Simulation summary

Calculations on C₁₅H₁₁F₃N₂O₂Pd [Cc] with r²SCAN+rVV10 shifted to the HSE06 gap yield a static index of refraction (electronic only) of 1.81, an ε∞ of 3.29, an optical constant n at 589 nm of 1.88, a static electronic birefringence of 0.111, a birefringence value (Δn) at λ = 589 nm of 0.107 and an Abbe number Vd of 15.
Calculations on C₃₆H₃₈ [P1̄] with r²SCAN+rVV10 shifted to the HSE06 gap yield a static index of refraction (electronic only) of 1.83, an ε∞ of 3.33, an optical constant n at 589 nm of 1.92, a static electronic birefringence of 0.505, a birefringence value (Δn) at λ = 589 nm of 0.691 and an E_onset (direct absorption, α = 1/μm) of 3.36 eV.
Calculations on Rb2LuSi4O10F [P21/m] with r²SCAN shifted to the HSE06 gap yield a static index of refraction (electronic only) of 1.55, an ε∞ of 2.40, an optical constant n at 589 nm of 1.56, a static electronic birefringence of 0.020, a birefringence value (Δn) at λ = 589 nm of 0.021 and an Abbe number Vd of 79.
With r²SCAN shifted to the HSE06 gap, we obtain for CuCd₂GaS₄ [Cm] a static index of refraction (electronic only) of 2.51, an ε∞ of 6.28, an optical constant n at 589 nm of 2.54, a static electronic birefringence of 0.045, a birefringence value (Δn) at λ = 589 nm of 0.280 and an E_onset (direct absorption, α = 1/μm) of 1.17 eV.
Calculations on Li₂TlI₂Br [P4̄m2] with r²SCAN+rVV10 shifted to the HSE06 gap yield a static index of refraction (electronic only) of 2.05, an ε∞ of 4.18, an optical constant n at 589 nm of 2.13, a static electronic birefringence of 0.014, a birefringence value (Δn) at λ = 589 nm of 0.020 and an Abbe number Vd of 17.
Calculations on Mg₂ScTaO₆ [R3] with r²SCAN shifted to the HSE06 gap yield a static index of refraction (electronic only) of 1.94, an ε∞ of 3.76, an optical constant n at 589 nm of 1.97, a static electronic birefringence of 0.041, a birefringence value (Δn) at λ = 589 nm of 0.044 and an Abbe number Vd of 41.
With r²SCAN shifted to the HSE06 gap, we obtain for CsAuC₂ [P4/mmm] a static index of refraction (electronic only) of 1.94, an ε∞ of 3.76, an optical constant n at 589 nm of 2.07, a static electronic birefringence of 0.639, a birefringence value (Δn) at λ = 589 nm of 0.874 and an E_onset (direct absorption, α = 1/μm) of 2.78 eV.
With r²SCAN shifted to the HSE06 gap, we obtain for TlGaSiO4 [P31c] a static index of refraction (electronic only) of 1.80, an ε∞ of 3.25, an optical constant n at 589 nm of 1.84, a static electronic birefringence of 0.020, a birefringence value (Δn) at λ = 589 nm of 0.023 and an Abbe number Vd of 34.